First-principles data

formula  system  method  remark  result
NH on Ru(0001)  lateral cell area: 1.02 nm²  RPBE//rev-vdW-DF2  -  mean formation energy per adsorbate (1.0 per nm², against NH3(g) and H2(g)) -0.26 eV; mean formation energy per adsorbate (3.9 per nm², against NH3(g) and H2(g)) -0.18 eV; mean formation energy per adsorbate (5.9 per nm², against NH3(g) and H2(g)) -0.04 eV; mean formation energy per adsorbate (7.9 per nm², against NH3(g) and H2(g)) -0.01 eV; mean formation energy per adsorbate (9.8 per nm², against NH3(g) and H2(g)) 0.11 eV; mean formation energy per adsorbate (11.8 per nm², against NH3(g) and H2(g)) 0.28 eV
adlayer of Cp on Si-terminated C49-TiSi2(021) (axes a < c < b)  lateral cell area: 1.9 nm²  r2SCAN+rVV10//rev-vdW-DF2  not checked against measurements  mean formation energy per adsorbate (0.5 per nm², against CH4(g) and H2(g)) 5.97 eV; mean formation energy per adsorbate (1.1 per nm², against CH4(g) and H2(g)) 5.97 eV; mean formation energy per adsorbate (1.6 per nm², against CH4(g) and H2(g)) 5.99 eV; mean formation energy per adsorbate (2.1 per nm², against CH4(g) and H2(g)) 6.08 eV; mean formation energy per adsorbate (2.6 per nm², against CH4(g) and H2(g)) 6.14 eV; mean formation energy per adsorbate (3.2 per nm², against CH4(g) and H2(g)) 6.16 eV
CHC-covered Ni/Si-terminated NiSi(010) (b < a < c setting)  lateral cell area: 1.16 nm²  RPBE//rev-vdW-DF2  not checked against measurements; the surface itself rearranges; at best metastable in rev-vdW-DF2; may be far too high, as forms that rebuild the surface were set aside  mean formation energy per adsorbate (12.1 per nm², against CH4(g) and H2(g)) 4.72 eV
C5H4C2H5 adsorbate layer on the nickel (111) surface  lateral cell area: 0.85 nm²  rev-vdW-DF2  not checked against measurements  mean formation energy per adsorbate (1.2 per nm², against CH4(g) and H2(g)) 5.20 eV; mean formation energy per adsorbate (2.4 per nm², against CH4(g) and H2(g)) 5.41 eV; mean formation energy per adsorbate (3.5 per nm², against CH4(g) and H2(g)) 5.98 eV
SiCl adlayer/MoSi$_2$(10$\bar{1}$1) (hexagonal phase, Si-terminated)  lateral cell area: 1.07 nm²  rev-vdW-DF2  not checked against measurements  mean formation energy per adsorbate (0.9 per nm², against SiH4(g), HCl(g) and H2(g)) -1.74 eV; mean formation energy per adsorbate (1.9 per nm², against SiH4(g), HCl(g) and H2(g)) -1.75 eV; mean formation energy per adsorbate (2.8 per nm², against SiH4(g), HCl(g) and H2(g)) -1.78 eV; mean formation energy per adsorbate (3.7 per nm², against SiH4(g), HCl(g) and H2(g)) -1.64 eV; mean formation energy per adsorbate (4.7 per nm², against SiH4(g), HCl(g) and H2(g)) -1.57 eV; mean formation energy per adsorbate (5.6 per nm², against SiH4(g), HCl(g) and H2(g)) -1.52 eV
CHC adlayer on Al-terminated Al$_3$Ti(110)  lateral cell area: 1.4 nm²  RPBE//rev-vdW-DF2  not checked against measurements; the surface itself rearranges  mean formation energy per adsorbate (4.3 per nm², against CH4(g) and H2(g)) 3.60 eV; mean formation energy per adsorbate (5.0 per nm², against CH4(g) and H2(g)) 3.60 eV; mean formation energy per adsorbate (5.7 per nm², against CH4(g) and H2(g)) 3.70 eV; mean formation energy per adsorbate (7.1 per nm², against CH4(g) and H2(g)) 3.80 eV
CH$_3$O on Mo(110)  lateral cell area: 1.12 nm²  rev-vdW-DF2  -  mean formation energy per adsorbate (11.6 per nm², against CH4(g), H2O(g) and H2(g)) 0.31 eV; mean formation energy per adsorbate (12.5 per nm², against CH4(g), H2O(g) and H2(g)) 0.49 eV
layer of Al adatoms on the (211) surface of Rh  lateral cell area: 1.07 nm²  RPBE//rev-vdW-DF2  not checked against measurements; lies above a mixture of thinner and denser layers in rev-vdW-DF2  mean formation energy per adsorbate (9.4 per nm², against Al(s)) -1.50 eV; mean formation energy per adsorbate (12.2 per nm², against Al(s)) -1.31 eV; mean formation energy per adsorbate (13.1 per nm², against Al(s)) -1.22 eV
cyclopentadienyl on IrAl(110) with mixed Al–Ir termination  lateral cell area: 1.79 nm²  RPBE//rev-vdW-DF2  not checked against measurements; a forced packing, past saturation  mean formation energy per adsorbate (4.5 per nm², against CH4(g) and H2(g)) 7.34 eV
atomic Cl adlayer on Co/Si-terminated CoSi$_2$(110)  lateral cell area: 1.21 nm²  r2SCAN+rVV10//rev-vdW-DF2  not checked against measurements  mean formation energy per adsorbate (0.8 per nm², against Cl2(g)) -2.21 eV; mean formation energy per adsorbate (3.3 per nm², against Cl2(g)) -2.23 eV; mean formation energy per adsorbate (4.9 per nm², against Cl2(g)) -2.25 eV; mean formation energy per adsorbate (6.6 per nm², against Cl2(g)) -2.24 eV; mean formation energy per adsorbate (8.2 per nm², against Cl2(g)) -2.20 eV; mean formation energy per adsorbate (9.9 per nm², against Cl2(g)) -2.17 eV